Calculated properties

orthorhombic dicalcium plumbide (Ca2Pb) (No. 62), (100) slab, 14.7 Å thick film by DFT (LDA) (remark: doubtful: it includes the strain energy of another functional's geometry) → surface formation energy 0.7 J/m^2